scandium oxide chloride (Pmmn, no. 59), 2D slab, 1 ML by r2SCAN+rVV10 (remark: doubtful) => hole mass (harmonic mean over directions) 1.858 m_e
PbSnTe2 (Amm2), sheet, 1 layer by rev-vdW-DF2 => hole mass (harmonic mean over directions) 0.091 m_e
In3BNP3 (Cm, no. 8) by PBEsol (remark: doubtful: the gap is so narrow that the bands may be inverted) => hole mass (harmonic mean over directions) 0.315 m_e
Y2Ag2S2TeSe (P1) by r2SCAN+rVV10 => hole mass (harmonic mean over directions) 0.468 m_e
GaAl4As4Sb (C2, no. 5) by mBJ => hole mass (harmonic mean over directions) 0.301 m_e
Ca8Bi3AsO2 (Amm2, no. 38) by SCAN => hole mass (harmonic mean over directions) 0.234 m_e
W3Mo2S6Se4 (Cm, no. 8) by rVV10 => hole mass (harmonic mean over directions) 0.806 m_e
Na2LaYTe3S (Pm, no. 6) by r2SCAN => hole mass (harmonic mean over directions) 0.503 m_e, energy of mixing from Na2LaYS4 and Na2LaYTe4 in the P2/m structure 37.57 meV/atom
Rb3KZn2Sn2 (Pm, no. 6) by r2SCAN => hole mass (harmonic mean over directions) 1.148 m_e
gallium sesquiselenide (C2/m, no. 12), 2D slab, 1 ML by r2SCAN+D3(BJ) => hole mass (harmonic mean over directions) 0.384 m_e
SrAu2SnS4 (I222) by PBEsol+D3(BJ) => hole mass (harmonic mean over directions) 0.626 m_e
gallium orthovanadate (C2/m, no. 12) by r2SCAN => hole mass (harmonic mean over directions) 2.026 m_e
Sn4SSe7 (Cm) by HSE03 (remark: doubtful) => hole mass (harmonic mean over directions) 0.433 m_e
InGa5TeSeS4 (Cm, no. 8) by r2SCAN+D3(BJ) => hole mass (harmonic mean over directions) 0.421 m_e, energy of mixing from InGa5TeSe5 and InGa5TeS5 in the Cm structure -3.282 meV/atom
InSb3S6 (P21/m, no. 11), 2D slab, layer count 2 by LDA (remark: doubtful: the cells may differ in a second way, such as a distortion that only some of them made, so their differences needn't come from the stated change) => hole mass (harmonic mean over directions) 0.695 m_e
Cs2PdTeSe (Pmc21, no. 26) by r2SCAN => hole mass (harmonic mean over directions) 1.997 m_e, shear modulus (Hill average) 7.16 GPa, Young's modulus (Hill average) 19.58 GPa, Poisson's ratio (Hill average) 0.368, longitudinal speed of sound in a polycrystal 2.519 km/s, transverse speed of sound in a polycrystal 1.151 km/s